{"formula": "AlAsSe3", "sg": "C2/m", "case": "Te dopant on a Se site (next to 2 Al and 1 As), 1 in 18", "xc": "r2SCAN+D3(BJ)", "lattice constant b [Å]": 3.534, "lattice constant c [Å]": 10.23, "mean distance from the doped site to its 3 nearest neighbours [Å]": 2.681, "change in volume per atom [%]": 2.123}
{"formula": "HfSn2PtSe8", "sg": "Cm", "case": "sheet, 2 layers", "xc": "rVV10", "theoretical smallest direct gap [eV]": 0.766}
{"formula": "Ga3InP2Sb2", "sg": "P-4m2", "case": "neutral antisite In on the Ga sublattice (next to 4 Sb), 32-atom cell", "xc": "r²SCAN", "mean outward shift of the defect site's first shell of neighbours [Å]": 0.121, "largest shift of a host atom [Å]": 0.124}
{"formula": "SrMnTeO6", "sg": "P312", "case": "neutral Kr interstitial, 27-atom cell", "xc": "LDA+U", "net spin moment of the cell [μB]": 8.999, "largest spin moment on one atom [μB]": 3.070}
{"formula": "SnLa2I2", "sg": "P-3m1", "case": "neutral Sn vacancy, 35-atom cell", "xc": "HSE06+D3(BJ)", "theoretical gap between filled and empty levels [eV]": 0.000}
{"formula": "YLaCa2 (110)", "sg": "P4mm", "case": "7.9 Å film", "xc": "HSE06", "theoretical band gap [eV]": 0.00}
{"formula": "Zr3RuZn2", "sg": "P-3m1", "case": "Ni substituting for Zn, 1 in 12", "xc": "r2SCAN+rVV10", "substitution energy [eV]": -0.03}
{"formula": "LiTl2TiCl6", "case": "(10-10) film, about 12 Å thick (on the ordered crystal's own axes)", "xc": "GGA-PBEsol", "net magnetic moment [μB/atom]": 0.10}